* ZrNb2W3 in P4/mmm: HSE06 ΔHf 0.10 eV per atom